Computed values

| crystal | system | method | remark | quadrupole coupling C_Q of ¹⁷O [MHz] |
|---|---|---|---|---|
| amorphous InGaZnO4 of low density (5.53 g/cm³) | O atom (bonded to 1 In, 1 Ga and 1 Zn; 2.92 Å from the defect) at an O vacancy holding one H (charge +1; as H on metal; the missing O was bonded to 1 In, 2 Ga and 1 Zn; nearest metals Ga at 1.7 Å, In at 2.5 Å, Ga at 2.6 Å, Zn at 2.7 Å and Ga at 3.4 Å) | HSE06 on r2SCAN geometries | such values missed their lab check; a learned potential made the glass; the sign means little, as η is near 1 | 4.54 |